Relaxed structures from a DFT study of V on Al's site at the threading mixed (a+c) dislocation in AlN (P63mc)

They can include metastable forms and reference structures, such as a clean host or a free molecule. Learned potentials proposed many of the starting structures, and made any amorphous part.

The defect in the dipole's cell (Al335N336V, charge +1, net moment 1 μB), relaxed in r2SCAN:
672
Lattice="18.421 -18.8895 1.8583 18.7425 18.8895 -2.6399 0 0 9.9566" pbc="T T T"
N 22.89 11.657 -1.551
N 16.702 11.749 -1.482
Al 27.498 7.233 -1.387
N 19.826 11.701 -1.436
N 15.285 14.517 -1.384
Al 25.941 9.854 -1.264
N 18.453 14.425 -1.264
N 21.546 14.378 -1.292
Al 13.5 9.943 -1.15
Al 24.437 7.211 -1.071
Al 26.074 4.584 -1.027
Al 15.113 7.205 -1
Al 22.874 9.874 -1.001
Al 24.458 12.521 -1.024
N 20.372 17.099 -0.991
N 17.284 17.16 -0.989
Al 18.26 7.217 -0.886
Al 21.368 7.205 -0.909
Al 16.654 9.924 -0.948
Al 19.785 9.898 -0.897
Al 15.135 12.661 -0.946
Al 27.875 2.021 -0.767
Al 16.836 4.516 -0.797
Al 19.959 4.52 -0.766
Al 23.038 4.522 -0.835
Al 18.295 12.604 -0.807
Al 21.401 12.571 -0.832
Al 34.475 0.979 -0.665
Al 31.368 1.264 -0.725
Al 24.837 1.849 -0.665
Al 29.572 -0.515 -0.551
Al 18.68 1.82 -0.575
Al 21.764 1.82 -0.596
Al 16.942 15.335 -0.621
Al 20.057 15.284 -0.591
Al 23.586 -0.882 -0.374
Al 26.655 -0.81 -0.384
N 31.89 4.705 -0.277
Al 18.89 18.008 -0.291
Al 25.458 -3.571 -0.1
Al 9.435 0.453 -0.078
Al 33.429 3.709 -0.103
N 30.395 -4.278 -0.013
Al 6.543 0.775 0.047
N 7.093 4.414 -0.018
Al 28.646 -3.476 0.12
Al 3.484 0.864 0.051
Al 27.192 -6.252 0.194
Al 13.179 -3.682 0.236
N 8.839 7.101 0.305
Al 5.428 3.535 0.382
N 29.069 4.593 0.391
N 10.375 4.27 0.48
N 27.466 7.228 0.494
N 10.411 9.92 0.463
Al 30.361 -6.131 0.552
N 8.715 -4.669 0.632
Al 8.619 3.433 0.599
N 25.907 9.871 0.621
Al 11.769 -6.371 0.714
Al 7.198 6.207 0.7
N 11.968 7.118 0.655
N 7.173 -7.281 0.793
V 30.601 3.67 0.794
N 24.427 7.206 0.817
N 13.523 9.949 0.767
N 32.616 -1.569 0.88
N 26.074 4.556 0.856
Al 29.052 6.402 0.92
N 15.129 7.194 0.913
N 22.854 9.886 0.891
N 24.412 12.555 0.864
Al 10.261 -9.019 0.988
Al 10.27 -3.875 1
N 13.681 4.411 0.965
Al 10.366 6.124 1.044
N 18.272 7.21 1.018
N 21.371 7.201 0.987
N 16.664 9.929 0.96
N 19.78 9.906 1.002
N 15.153 12.679 0.963
Al 32.209 -3.41 1.075
N 27.91 1.945 1.123
N 16.858 4.496 1.111
N 19.979 4.507 1.134
N 23.053 4.508 1.058
Al 27.481 9.002 1.051
N 18.282 12.624 1.096
N 21.37 12.596 1.065
Al 8.744 -6.415 1.205
N 5.814 -4.578 1.16
N 34.466 1.038 1.243
N 31.34 1.489 1.192
N 24.865 1.825 1.236
Al 11.941 8.972 1.199
N 29.556 -0.569 1.328
N 12.5 1.609 1.328
N 15.608 1.762 1.315
N 18.705 1.801 1.327
N 21.792 1.803 1.305
Al 25.992 6.348 1.328
N 20.007 15.319 1.31
N 16.901 15.362 1.283
Al 27.614 3.728 1.432
Al 13.559 6.258 1.419
Al 24.411 8.985 1.376
Al 13.52 11.782 1.36
N 7.785 -1.971 1.492
N 20.531 -0.907 1.538
N 23.612 -0.9 1.527
N 26.671 -0.841 1.513
Al 12.163 3.437 1.541
Al 15.078 9.023 1.459
Al 22.907 11.653 1.537
N 4.713 -1.838 1.594
N 11.314 -1.337 1.629
N 14.352 -0.997 1.636
N 17.443 -0.919 1.572
Al 34.252 -0.802 1.586
Al 16.716 6.315 1.598
Al 19.84 6.313 1.636
Al 22.931 6.308 1.551
Al 18.221 9.015 1.579
Al 21.332 8.991 1.553
Al 16.69 11.729 1.587
Al 19.824 11.689 1.643
N 18.84 18.05 1.606
N 22.319 -14.389 1.706
N 19.202 -14.339 1.72
Al 7.377 -3.752 1.723
N 22.353 -3.619 1.742
Al 31.313 -0.518 1.731
Al 15.324 3.582 1.719
Al 24.614 3.634 1.653
Al 15.257 14.459 1.677
N 19.252 -3.613 1.76
N 25.485 -3.595 1.809
N 9.409 0.484 1.786
Al 18.452 3.614 1.778
Al 21.55 3.613 1.758
N 33.377 3.79 1.773
Al 18.433 14.393 1.809
Al 21.533 14.356 1.79
Al 18.826 -17.983 1.929
N 16.154 -14.265 1.88
N 20.934 -11.686 1.871
N 24.081 -11.736 1.931
N 22.554 -9.019 1.938
N 20.947 -6.316 1.881
N 24.072 -6.322 1.923
N 16.179 -3.634 1.868
N 6.551 0.815 1.937
N 3.499 0.894 1.95
Al 23.364 0.916 1.947
Al 26.441 0.982 1.89
Al 29.486 1.257 1.875
N 17.84 -11.641 1.973
N 19.436 -8.989 1.962
N 17.85 -6.305 1.966
Al 4.384 -3.647 1.971
N 28.666 -3.483 2.018
Al 14.128 0.833 2.01
Al 17.198 0.898 1.993
Al 20.281 0.906 1.98
Al 33.032 2.006 2.019
N 16.351 -8.973 2.135
N 25.699 -9.027 2.061
N 27.222 -6.263 2.104
N 13.154 -3.76 2.103
Al 17.272 17.117 2.086
Al 20.35 17.07 2.085
Al 20.73 -15.299 2.205
N 14.783 -6.34 2.19
Al 19.021 -1.802 2.213
Al 22.105 -1.802 2.191
Al 25.193 -1.771 2.204
Al 28.278 -1.656 2.2
Al 11.17 0.521 2.173
Al 17.666 -15.26 2.285
N 14.777 -11.596 2.254
Al 15.949 -1.823 2.285
Al 9.477 -1.481 2.327
Al 6.333 -1.02 2.271
Al 3.23 -0.928 2.323
N 5.448 3.57 2.289
Al 19.379 -12.58 2.448
Al 22.477 -12.618 2.422
Al 20.821 -4.506 2.383
Al 23.94 -4.501 2.408
Al 12.897 -1.969 2.394
Al 20.989 -9.902 2.513
N 13.273 -8.971 2.459
Al 19.412 -7.196 2.529
Al 22.512 -7.212 2.5
N 30.409 -6.131 2.474
Al 17.746 -4.503 2.458
N 8.631 3.435 2.488
N 30.417 3.845 2.502
Al 16.327 -12.526 2.642
Al 17.909 -9.873 2.621
Al 24.11 -9.931 2.558
Al 25.651 -7.199 2.607
N 11.718 -6.345 2.593
Al 27.116 -4.422 2.558
Al 8.185 1.592 2.644
Al 5.103 1.74 2.648
Al 2.018 1.799 2.648
N 7.226 6.226 2.61
N 11.739 -11.597 2.691
Al 16.352 -7.195 2.697
Al 14.722 -4.548 2.657
Al 27.251 -9.947 2.754
N 10.144 -3.667 2.771
Al 32.027 4.684 2.815
N 28.977 6.36 2.795
Al 14.852 -9.842 2.886
N 10.212 -9 2.868
Al 28.803 -7.121 2.868
N 27.433 8.977 2.936
Al 13.301 -7.202 3.017
N 32.163 -3.419 2.958
Al 7.098 4.374 3.045
N 10.421 6.126 2.966
Al 13.313 -12.466 3.06
N 8.689 -6.367 3.084
Al 11.704 -4.554 3.106
Al 30.433 -4.303 3.071
N 11.976 8.963 3.116
N 25.942 6.312 3.215
Al 11.797 -9.845 3.28
N 27.542 3.683 3.289
N 13.587 6.243 3.33
N 24.375 8.967 3.266
N 13.545 11.794 3.277
N 12.144 3.449 3.433
N 22.895 6.282 3.446
Al 8.81 7.088 3.365
N 15.096 9.022 3.369
N 21.314 8.984 3.449
N 22.89 11.657 3.427
Al 10.265 -7.247 3.456
N 34.211 -0.763 3.476
N 24.561 3.593 3.545
Al 29.061 4.663 3.536
N 16.713 6.302 3.503
N 19.819 6.296 3.536
N 18.22 9.015 3.483
Al 10.384 9.912 3.525
N 16.702 11.748 3.496
N 19.826 11.701 3.543
N 7.278 -3.669 3.59
N 31.291 -0.515 3.594
N 15.303 3.562 3.625
Al 10.424 4.298 3.567
Al 27.492 7.244 3.595
N 15.286 14.514 3.594
Al 8.833 -4.626 3.749
N 18.422 3.589 3.682
N 21.508 3.581 3.657
Al 11.951 7.126 3.716
Al 25.94 9.857 3.715
N 18.453 14.425 3.714
N 21.545 14.378 3.686
N 18.834 -17.948 3.831
N 23.327 0.879 3.848
N 26.428 0.954 3.79
N 29.53 1.343 3.764
Al 13.5 9.943 3.828
Al 7.22 -7.261 3.889
N 4.317 -3.603 3.863
Al 32.624 -1.658 3.95
N 14.102 0.798 3.906
N 17.164 0.864 3.893
N 20.242 0.873 3.881
N 33.005 2.051 3.891
Al 24.436 7.212 3.908
N 11.151 0.552 4.049
Al 13.657 4.453 4.026
Al 26.062 4.585 3.959
Al 15.113 7.205 3.978
Al 16.654 9.924 4.031
Al 22.874 9.875 3.977
Al 24.458 12.521 3.955
Al 15.135 12.66 4.032
N 20.371 17.099 3.987
N 17.283 17.159 3.99
N 20.741 -15.272 4.108
N 18.982 -1.835 4.112
N 22.07 -1.834 4.092
N 25.166 -1.803 4.105
N 28.252 -1.683 4.09
Al 23.035 4.522 4.145
Al 18.26 7.217 4.092
Al 21.368 7.205 4.069
Al 19.785 9.898 4.081
Al 21.401 12.571 4.147
N 17.659 -15.228 4.18
N 15.908 -1.863 4.181
N 9.421 -1.381 4.23
N 6.274 -0.968 4.174
N 3.173 -0.882 4.223
Al 27.883 2.032 4.22
Al 16.836 4.516 4.181
Al 19.958 4.52 4.212
Al 18.295 12.603 4.171
N 19.374 -12.562 4.345
N 22.487 -12.595 4.325
Al 5.827 -4.6 4.257
N 20.792 -4.528 4.283
N 23.927 -4.52 4.316
N 12.879 -2.024 4.274
Al 34.476 0.978 4.315
Al 31.394 1.244 4.291
Al 24.839 1.85 4.317
N 20.982 -9.894 4.413
N 19.386 -7.206 4.425
N 22.504 -7.218 4.404
N 17.704 -4.531 4.351
Al 29.57 -0.493 4.441
Al 12.501 1.674 4.398
Al 15.59 1.792 4.39
Al 18.68 1.82 4.403
Al 21.765 1.82 4.383
Al 16.941 15.335 4.357
Al 20.057 15.284 4.387
N 16.305 -12.509 4.529
N 17.885 -9.869 4.514
N 24.12 -9.924 4.466
N 25.663 -7.207 4.52
N 14.66 -4.585 4.541
N 27.121 -4.446 4.474
N 8.133 1.655 4.535
N 1.969 1.841 4.547
N 5.058 1.787 4.547
Al 17.359 -17.04 4.56
N 16.309 -7.209 4.586
Al 7.733 -2.044 4.591
Al 17.425 -0.894 4.649
Al 20.506 -0.89 4.616
Al 23.587 -0.882 4.605
Al 26.655 -0.807 4.597
N 27.279 -9.954 4.671
Al 4.684 -1.871 4.671
Al 11.286 -1.214 4.723
Al 14.339 -0.953 4.711
N 31.865 4.662 4.675
Al 18.889 18.009 4.687
Al 19.245 -14.372 4.802
Al 22.343 -14.418 4.78
N 14.812 -9.846 4.773
N 28.837 -7.133 4.787
Al 19.237 -3.595 4.838
Al 22.33 -3.602 4.816
N 13.271 -12.458 4.935
Al 20.952 -11.698 4.95
N 13.243 -7.231 4.901
Al 25.459 -3.569 4.88
Al 9.435 0.453 4.9
Al 33.419 3.7 4.882
Al 16.222 -14.304 4.972
Al 24.078 -11.748 5
Al 19.449 -8.986 5.043
Al 22.55 -9.017 5.013
Al 17.856 -6.29 5.05
Al 20.939 -6.304 4.959
Al 24.053 -6.308 4.996
N 11.62 -4.633 4.975
N 30.395 -4.28 4.964
Al 16.177 -3.606 4.953
Al 6.543 0.775 5.025
Al 3.484 0.864 5.029
N 7.093 4.414 4.96
Al 17.88 -11.654 5.059
Al 25.68 -9.028 5.129
Al 28.651 -3.473 5.101
N 11.746 -9.871 5.162
Al 16.383 -8.965 5.226
Al 27.193 -6.25 5.173
Al 13.18 -3.681 5.215
N 10.206 -7.278 5.336
Al 14.805 -6.315 5.284
N 8.839 7.102 5.283
Al 14.85 -11.601 5.354
Al 5.428 3.535 5.361
N 29.017 4.624 5.376
N 10.411 9.921 5.442
Al 30.361 -6.131 5.53
N 10.375 4.27 5.458
N 27.459 7.238 5.475
Al 13.32 -8.974 5.553
N 8.715 -4.667 5.611
Al 8.618 3.433 5.577
N 11.968 7.118 5.634
N 25.905 9.874 5.6
Al 11.769 -6.369 5.692
Al 7.198 6.207 5.678
N 13.523 9.949 5.745
Al 11.802 -11.604 5.795
N 7.173 -7.279 5.771
Al 30.59 3.821 5.766
N 26.066 4.555 5.839
N 24.423 7.208 5.794
N 24.411 12.556 5.842
N 32.615 -1.578 5.856
N 13.681 4.411 5.943
Al 29.037 6.399 5.911
N 15.129 7.194 5.891
N 16.664 9.929 5.938
N 22.853 9.887 5.869
N 15.153 12.679 5.942
Al 10.26 -9.013 5.967
Al 10.27 -3.872 5.979
N 23.051 4.507 6.037
Al 10.365 6.124 6.022
N 18.272 7.21 5.996
N 21.37 7.201 5.965
Al 27.478 9.006 6.033
N 19.78 9.906 5.981
N 21.37 12.596 6.043
N 5.814 -4.578 6.138
Al 32.212 -3.411 6.056
N 27.929 1.955 6.103
N 16.858 4.495 6.089
N 19.979 4.506 6.113
N 18.282 12.624 6.074
Al 8.743 -6.413 6.183
N 34.471 1.04 6.221
N 31.386 1.423 6.182
N 24.87 1.824 6.214
Al 11.941 8.973 6.177
N 29.55 -0.541 6.312
N 12.501 1.609 6.306
N 15.608 1.761 6.294
N 18.705 1.801 6.306
N 21.793 1.802 6.284
Al 25.987 6.348 6.307
Al 13.52 11.783 6.338
N 20.007 15.32 6.288
N 16.901 15.362 6.262
Al 27.628 3.744 6.407
Al 13.559 6.258 6.397
Al 15.078 9.023 6.437
Al 24.41 8.986 6.355
N 17.308 -16.997 6.457
N 7.785 -1.97 6.471
N 20.53 -0.908 6.517
N 23.612 -0.901 6.505
N 26.669 -0.84 6.491
Al 12.163 3.437 6.519
Al 22.93 6.308 6.53
Al 21.331 8.991 6.531
Al 22.907 11.653 6.515
N 4.712 -1.838 6.572
N 11.313 -1.337 6.608
N 14.352 -0.998 6.614
N 17.443 -0.919 6.55
Al 34.249 -0.8 6.561
Al 24.614 3.633 6.633
Al 16.716 6.315 6.576
Al 19.84 6.313 6.615
Al 18.221 9.015 6.558
Al 16.69 11.729 6.565
Al 19.824 11.689 6.621
N 18.841 18.05 6.584
N 22.318 -14.389 6.684
N 19.2 -14.34 6.698
Al 7.376 -3.751 6.702
N 19.251 -3.614 6.738
N 22.353 -3.619 6.72
Al 31.311 -0.514 6.707
Al 15.324 3.582 6.697
Al 21.549 3.612 6.737
Al 15.258 14.459 6.656
N 20.933 -11.686 6.849
N 16.179 -3.635 6.846
N 25.485 -3.594 6.788
N 9.409 0.484 6.764
Al 18.452 3.614 6.757
N 33.391 3.789 6.75
Al 18.434 14.393 6.788
Al 21.533 14.356 6.769
Al 18.826 -17.983 6.909
N 16.145 -14.27 6.855
N 24.081 -11.736 6.909
N 19.435 -8.99 6.94
N 22.554 -9.019 6.916
N 17.849 -6.307 6.944
N 20.946 -6.317 6.86
N 24.072 -6.322 6.901
Al 4.383 -3.647 6.949
N 6.551 0.815 6.915
N 3.499 0.894 6.928
Al 23.368 0.915 6.925
Al 26.458 0.987 6.863
Al 29.537 1.332 6.88
N 17.837 -11.644 6.95
N 25.699 -9.027 7.04
N 28.669 -3.477 6.995
Al 14.128 0.833 6.989
Al 17.198 0.897 6.972
Al 20.282 0.906 6.958
Al 33.027 2.011 7.001
N 16.348 -8.977 7.115
N 27.222 -6.261 7.082
N 13.154 -3.761 7.082
Al 17.273 17.118 7.063
Al 20.351 17.07 7.063
Al 20.728 -15.299 7.184
N 14.774 -11.608 7.237
N 14.783 -6.341 7.168
Al 19.021 -1.802 7.192
Al 22.104 -1.802 7.169
Al 25.193 -1.769 7.183
Al 28.282 -1.643 7.174
Al 6.332 -1.02 7.249
Al 11.17 0.521 7.151
Al 17.662 -15.26 7.264
Al 15.949 -1.824 7.263
Al 9.476 -1.479 7.306
Al 3.229 -0.927 7.301
N 5.448 3.571 7.268
Al 19.378 -12.581 7.427
Al 22.476 -12.618 7.4
N 13.273 -8.974 7.437
Al 17.746 -4.504 7.436
Al 20.821 -4.507 7.361
Al 23.94 -4.5 7.387
Al 12.897 -1.97 7.373
Al 20.989 -9.902 7.492
Al 24.11 -9.931 7.537
Al 19.411 -7.197 7.507
Al 22.512 -7.212 7.478
N 30.41 -6.129 7.453
Al 27.118 -4.418 7.535
N 8.631 3.435 7.466
N 30.464 3.7 7.542
Al 16.327 -12.533 7.623
Al 17.908 -9.875 7.6
Al 25.652 -7.198 7.585
N 11.719 -6.347 7.571
Al 14.722 -4.549 7.635
Al 8.185 1.593 7.622
Al 5.103 1.741 7.626
Al 2.018 1.799 7.626
N 7.226 6.226 7.588
N 11.734 -11.603 7.67
Al 27.251 -9.947 7.732
Al 16.351 -7.198 7.676
N 10.212 -9.001 7.848
Al 28.803 -7.12 7.846
N 10.144 -3.668 7.751
Al 31.994 4.627 7.809
N 28.98 6.349 7.793
Al 14.848 -9.849 7.868
N 32.165 -3.42 7.939
N 10.421 6.126 7.945
N 27.433 8.973 7.917
Al 13.305 -12.488 8.03
Al 13.301 -7.205 7.995
Al 30.433 -4.3 8.05
Al 7.098 4.374 8.023
N 8.689 -6.367 8.062
Al 11.704 -4.555 8.084
N 11.976 8.963 8.094
N 25.941 6.313 8.193
N 24.375 8.966 8.244
Al 11.797 -9.85 8.259
N 27.559 3.686 8.282
N 13.587 6.244 8.308
Al 8.81 7.088 8.344
N 15.096 9.022 8.348
N 13.545 11.795 8.255
Al 10.265 -7.247 8.435
N 12.144 3.449 8.412
N 22.895 6.282 8.425
N 21.314 8.984 8.428
N 34.213 -0.762 8.452
N 24.565 3.594 8.526
Al 10.424 4.298 8.545
Al 29.143 4.606 8.451
N 16.713 6.302 8.481
N 19.819 6.296 8.515
N 18.22 9.015 8.461
Al 10.384 9.911 8.504
N 7.278 -3.669 8.568
N 31.295 -0.517 8.577
N 15.303 3.561 8.604
N 21.509 3.581 8.636
Al 8.832 -4.626 8.727
N 18.422 3.589 8.661
Al 11.951 7.126 8.694
N 18.835 -17.948 8.81
N 4.316 -3.603 8.841
N 23.325 0.879 8.826
N 26.419 0.949 8.765
N 29.499 1.291 8.763
Al 7.22 -7.26 8.868
Al 32.628 -1.655 8.926
N 14.101 0.798 8.884
N 17.164 0.864 8.871
N 20.242 0.873 8.859
N 33.009 2.055 8.883
N 11.151 0.551 9.027
Al 13.658 4.453 9.004
N 20.742 -15.272 9.086
N 18.981 -1.835 9.091
N 22.069 -1.834 9.071
N 25.165 -1.804 9.085
N 28.247 -1.698 9.07
N 17.663 -15.227 9.158
Al 5.827 -4.599 9.235
N 15.908 -1.863 9.16
N 9.421 -1.38 9.208
N 6.274 -0.967 9.152
N 3.173 -0.882 9.201
N 19.374 -12.561 9.323
N 22.487 -12.595 9.303
N 17.704 -4.532 9.33
N 20.792 -4.529 9.262
N 23.926 -4.521 9.294
N 12.878 -2.024 9.252
N 20.982 -9.894 9.391
N 24.12 -9.925 9.444
N 19.386 -7.206 9.403
N 22.504 -7.218 9.382
Al 12.501 1.674 9.376
Al 15.59 1.792 9.368
Al 17.357 -17.038 9.537
N 16.308 -12.51 9.508
N 17.884 -9.869 9.492
N 25.663 -7.208 9.498
N 14.66 -4.586 9.519
N 27.119 -4.45 9.452
N 8.133 1.655 9.513
N 1.97 1.842 9.526
N 5.059 1.787 9.526
N 27.279 -9.954 9.649
N 16.307 -7.212 9.565
Al 7.733 -2.044 9.569
Al 4.684 -1.871 9.65
Al 17.425 -0.894 9.628
Al 20.506 -0.89 9.594
Al 11.285 -1.214 9.702
Al 14.338 -0.954 9.689
Al 19.246 -14.372 9.78
Al 22.344 -14.418 9.758
N 14.809 -9.855 9.752
N 28.837 -7.133 9.765
Al 19.237 -3.596 9.817
Al 22.33 -3.602 9.794
Al 16.221 -14.305 9.95
N 13.264 -12.495 9.907
Al 20.952 -11.698 9.928
N 13.243 -7.235 9.879
Al 20.938 -6.304 9.937
Al 16.177 -3.606 9.931
Al 17.88 -11.654 10.038
Al 24.078 -11.749 9.978
Al 19.449 -8.986 10.022
Al 22.55 -9.017 9.991
Al 17.855 -6.292 10.028
Al 24.053 -6.309 9.974
N 11.62 -4.635 9.953
N 11.748 -9.88 10.14
Al 25.679 -9.029 10.107
Al 16.38 -8.97 10.203
Al 14.838 -11.618 10.326
N 10.207 -7.282 10.314
Al 14.805 -6.317 10.262
Al 13.319 -8.979 10.531
Al 11.805 -11.618 10.77
N 17.309 -16.997 11.436
